Within HSEsol, the (100) Ag₂MgS₄Si surface in I-42m, No. 121 (5.5 Å thick layer) is found to have an ionization energy of 6.54 eV.
Within DFT (PBEsol), the (11-20) surface of InSbO3 in R3m (5.9 Å film) (remark: doubtful: the cells may differ in a second way, such as a distortion that only some of them made, so their differences needn't come from the stated change) is found to have a γ_surf of 0.84 J/m2.
Within r2SCAN+rVV10, the (001) surface of Cu3ZnAl2 in Imma (6.3 Å film) (remark: doubtful: it includes the strain energy of another functional's geometry) is found to have a γ_surf of 1.37 J/m2.
the (001) AgNi₄S₈ surface in F-43m, No. 216 (9.6 Å thick layer) was studied in DFT (PBEsol), where its vacuum work function equals 5.48 eV.
O at the F position (site 6 of 6) in As₂F₁₂Zn in P-1, No. 2 (1 of 36 replaced) was studied in PBEsol+D3 (remark: doubtful: it includes the strain energy of another functional's geometry), where its energy of substitution equals 3.38 eV.
Within DFT (PBEsol), Cl substituting for S (next to 2 Cu and 1 V) in RbCu2VS4 in Ama2 (1 in 16) is found to have an energy of substitution of 0.47 eV.
A (110)-oriented film of HfIrSn (approx. thickness 9 Å, Ru instead of the outermost Ir) was studied in r2SCAN meta-GGA, where its DOS within ~0.2 eV of EF equals 0.792 states/eV per atom.
AlGa₅N₄P₂ in R3, No. 146 was studied in r2SCAN meta-GGA, where its unit cell dimension a equals 5.873 Å and its cell parameter along the c axis equals 16.73 Å.
AgAuSb2Te2 in Cm was studied in r2SCAN meta-GGA, where its DOS within ~0.4 eV of EF equals 0.235 states/eV per atom, its GH equals 15.38 GPa, its modulus of elasticity (Hill average) equals 39.26 GPa, its mixing energy relative to AgSbTe and AuSbTe in the C2/m structure equals 6.695 meV per atom, its Poisson's ratio from the Hill-averaged bulk and shear moduli equals 0.277 and its isotropic aggregate VP equals 2.537 km s⁻¹.
Within DFT (PBEsol), the (110) CrFe₂V surface in F-43m, No. 216 (8.0 Å thick layer) is found to have a DOS within ~0.2 eV of EF of 1.092 states/eV per atom, a spin polarisation near the Fermi level of 6.46 % and a maximum spin magnetic moment on a single atom of 2.000 μB.
Cd at the In position (next to 1 P and 3 Sb) in Al₃In₂P₃Sb₂ in R3m, No. 160 (1 of 8 replaced) was studied in r2SCAN meta-GGA, where its energy of substitution equals 0.03 eV.
Within PBEsol+D3(BJ), I₆SeSr₆Te₂ in C2/m, No. 12 (remark: doubtful: it includes the strain energy of another functional's geometry) is found to have a mixing energy relative to Sr₂TeI₂ and Sr₂SeI₂ in the R-3m structure of 4.810 meV per atom.
Within SG4, Hf₂Se₃ in R-3, No. 148 is found to have a calculated VBM–CBM gap of 0.00 eV.
Within DFT (PBEsol), the (100) IrOY₃ surface in Cmcm, No. 63 (3.7 Å thick layer) (remark: doubtful) is found to have a DOS within ~0.2 eV of EF of 0.852 states/eV per atom.
Within MS-PBEl, Ag₃Ga₂ in R-3, No. 148 (remark: doubtful: it includes the strain energy of another functional's geometry) is found to have a formation energy per atom of 0.01 eV atom⁻¹.
the (100) HfSbTe surface in Immm, No. 71 (9.6 Å thick layer) was studied in r2SCAN+rVV10, where its calculated VBM–CBM gap equals 0.00 eV.